{"compound": "a Si dangling bond (backed by two Si and one O) near the interface of HfO2 on Si(001)", "system": "0.6 Å into the Si from interface 2, the lower (001) face of Si against HfO2, total charge -1, reaction: Si-H → H in one of that atom's back bonds", "method": "HISS", "remark": "one path at one site in one model; a carrier stays in the bands, so the reacting atoms have another charge; the same calculation in HSE06 missed its lab check", "Ea (forward) [eV]": 2.29, "reverse activation energy [eV]": 0.17, "ΔE_rxn [eV]": 2.13}
{"compound": "gas-phase ion-pair formation e⁻ + TiCl(NMe2) → TiCl⁻ + NMe2⁺ (rearranged) + e⁻", "method": "ωB97M-V//ωB97X-D3(BJ)", "remark": "not checked against measurements", "0 K thermochemical threshold energy [eV]": 8.09}
{"compound": "β-Ga2O3", "space_group": "C2/m, monoclinic", "system": "(C_O–Zn_Ga) defect complex, charge 0, spin 1/2, on the Ga site with 4 O at a mean 1.84 Å and the O site with 3 Ga at a mean 1.87 Å, about C1 symmetry, nucleus: O with 1 C at 1.46 Å and 2 Ga at 2.00 Å, 1.46 Å from the atom with the most spin", "method": "hybrid DFT (HSE06)", "principal component of A(¹⁷O) with the smallest absolute value [MHz]": 1.83, "intermediate-magnitude principal value of the ¹⁷O hyperfine tensor [MHz]": 3.62, "¹⁷O HFC principal value Aii (greatest in magnitude) [MHz]": -30.2, "core-polarization contribution to the ¹⁷O isotropic hyperfine coupling constant [MHz]": 7.28}
{"compound": "the gas-phase protolysis SiH(CH3)3 + CH3SH → Si(CH3)3(SCH3) + H2", "method": "ωB97X-D3(BJ)", "internuclear separation of the reacting Si–H bond in the first reactant [Å]": 1.49, "MBO of the reacting Si–H bond in reactant 1": 0.94, "q_Hirshfeld(Si) in the first reactant [e]": 0.36, "r(H-S) for the reacting bond of reactant 2 [Å]": 1.34, "second-reactant Mayer bond order for the H–S bond that undergoes reaction": 0.98}
{"compound": "rearranged form of amorphous Al2O3 with F, then modified (O replaced by 2 F: 5.4 per nm²)", "system": "recoil ejection of AlF from the surface, kick along the outward normal to the group AlF as a whole with ligands that it shared with its neighbours, which has 1 Al-O, 3 Al-F and 1 F-Al bonds to the surface and whose Al lies 2.14 Å below the highest atom, 1.11 nm² cell at 0 K", "method": "r²SCAN molecular dynamics", "remark": "not checked against measurements; may be off, as the trajectory didn't conserve energy well; it passes close to another atom; a weaker kick sends it skimming sideways, and might free it in the end; a learned potential made the glass; the threshold for a recoil of one of its atoms alone could be quite different", "recoil threshold Eth, Al removed as AlF3 [eV]": 13.1}
{"compound": "amorphous oxide with a metal composition of In:Ga:Zn = 3:1:1", "system": "H atom (of a hydroxyl; nearest O at 1.003 and 1.63 Å; its O has In at 2.20 Å (which has 5 O), In at 2.22 Å (5 O), In at 2.40 Å (6 O)) at interstitial H (charge +1; as a hydroxyl; nearest metals In at 2.6 Å, Ga at 2.7 Å, In at 2.7 Å, In at 2.8 Å and In at 2.8 Å)", "method": "HSE06 on r²SCAN geometries", "remark": "such values missed their lab check, which had only other elements; a learned potential made the glass", "nuclear quadrupole coupling constant C_Q of ²H [MHz]": 0.184, "EFG asymmetry parameter η": 0.09}
{"compound": "reaction Rh(CH2CHCHCH2)(Cp)* → Rh(cyclo[CCHCHCHCH])(CH2CHCHCH2)* + H* on Rh(111) precovered with 7.6 CO per nm²", "system": "lateral cell area: 1.57 nm²", "method": "harmonic transition-state theory on rev-vdW-DF2", "remark": "this method missed its lab check on clean surfaces' barriers; the barrier may be too low, as DFT didn't follow the whole path; may be too fast, as any rise to the separated fragments isn't counted", "decadic logarithm of the reactive sticking coefficient at 300 °C in the absence of blocking by the layer": 0.0}
{"compound": "Al diffusion in bulk Mo", "method": "RPBE", "remark": "the same calculation in r2SCAN missed its lab check", "migration energy of the substitutional aluminum–molybdenum vacancy complex [eV]": 1.31}
{"compound": "monoclinic HfO2(001) between TiN(111) electrodes", "system": "O atom (bonded to 3 Hf at 2.01 to 2.12 Å; 2.4 Å from the defect's centre; 3.2 Å into the monoclinic HfO2(001) from the electrode's outer plane) at interstitial H (0.9 Å outside the electrode's outer plane) in a stack", "method": "r²SCAN ΔSCF", "remark": "atoms' shifts narrowly missed their lab check; one small model of the interface; the oxide's binding energies are probably too high", "O 1s CEBE (zero at EF, scale calibrated to one measured line) [eV]": 531.29}
{"compound": "H_O in a-InAlO (In:Al = 2:1)", "method": "HSE06 (relaxed in HSE06)", "remark": "a learned potential made the glass; not checked against measurements", "σ_sites of the minimum single-hop barrier for H moving from a metal to a hydroxyl, q = +1 [eV]": 0.19}
{"compound": "PtAl2", "space_group": "Fm-3m", "system": "dissolved Cu, rich limits set by the pure elements or spontaneous vacancies, ignoring other compounds", "method": "optB86b-vdW on r²SCAN geometries", "remark": "the same calculation in r2SCAN missed its lab check", "equilibrium activation energy for diffusion by the Al vacancy mechanism, relative to its most stable site (Pt-rich limit) [eV]": 1.88, "Q (V_Al mechanism, equilibrium, Al-rich, from the most stable site) [eV]": 5.15}
{"compound": "the intermediate in the aqueous oxidation of the Ga-P bond of Ga(OH)2(H2O)-PH2 (a cluster model of GaP) by Cl2", "system": "3 further explicit waters, etchant at 1 mol/L, multistep oxidation; at this point: with the bond whole and no new group other than water on the metal after the oxidant has split", "method": "B3LYP-D4/C-PCM", "interatomic distance r(Ga-P) for the bond to the departing group [Å]": 2.735}